First-principles data

WC gives Ni2InSn (space group Fm-3m) a N(E) within ~0.2 eV of E_F of 0.345 states/eV per atom and an average band velocity magnitude at E_F of 7.620 10⁵ m/s.

PBEsol predicts that WCr2P3 (11-20) (space group P-6m2) (film thickness 4.7 Å) (remark: doubtful) has a N(E) within ~0.2 eV of E_F of 0.548 states/eV per atom.

r²SCAN predicts that a sheet of LiTa2S4 (space group P-3m1) (2 layers) has a N(E) within ~0.2 eV of E_F of 0.351 states/eV per atom.

r²SCAN gives CoNi2Si6 (space group Immm) a N(E) within ~0.2 eV of E_F of 0.138 states/eV per atom.

PBEsol gives TiCrC2 (space group R-3m) a N(E) within ~0.2 eV of E_F of 0.472 states/eV per atom and an average band velocity magnitude at E_F of 2.912 10⁵ m/s.

rev-vdW-DF2 predicts that a sheet of NbWS4 (space group Cm) (1 layer) has a N(E) within ~0.2 eV of E_F of 0.485 states/eV per atom.

PBE predicts that the (10-11) surface of TaN (space group P-62m) (7.3 Å film) has a N(E) within ~0.2 eV of E_F of 0.430 states/eV per atom.

r²SCAN+D3(BJ) predicts that SnPbGe2 (100) (space group Pmn21) (film thickness 6.6 Å) has a N(E) within ~0.2 eV of E_F of 0.344 states/eV per atom.

vdW-DF-cx predicts that NiRu (110) (space group P4/mmm) (film thickness 7.2 Å) has a N(E) within ~0.2 eV of E_F of 1.738 states/eV per atom.

r²SCAN predicts that Pd7Ga3 (010) (space group C2/m) (film thickness 4.1 Å) has a N(E) within ~0.2 eV of E_F of 0.432 states/eV per atom.

PBE predicts that CuAl2-type Zr2Ni (101) (film thickness 8.2 Å) has a N(E) within ~0.2 eV of E_F of 1.277 states/eV per atom.

PW91 predicts that W2Mo (001) (space group I4/mmm) (film thickness 14.2 Å) has a N(E) within ~0.2 eV of E_F of 0.810 states/eV per atom.